orthorhombic Ca2Pt2Ge (100) (space group Fdd2), 4.9 Å thick by r²SCAN => workfunction 3.54 eV
cubic RhCoZnAl (110) (space group F-43m), 4.1 Å thick by HSE12s => workfunction 4.38 eV